DFT results

α-cristobalite SiO2(101) at a hydroxyl coverage of 4.9 nm⁻² (one OH per silanol Si), reaction O-SiH3* + iPrOH → O-SiH2(OiPr)* + H2 (co-reactant's ligand exchange; following O-H* + SiH3(NiPr2) → O-SiH3* + HNiPr2; the grafted Si is bonded to one O of the surface), 1.63 nm² cell; transition-state theory on HSE06-D3(BJ)//r2SCAN+rVV10 with a ωB97M-V cluster correction (remark: r2SCAN+rVV10 missed its lab check on barriers; a higher saddle may lie on the way); log10 of the rate constant of crossing the barrier in s⁻¹ (from the adsorbed state, 300 °C) -1.4; log10 of the rate constant of crossing the barrier in s⁻¹ (from the adsorbed state, 400 °C) 0.5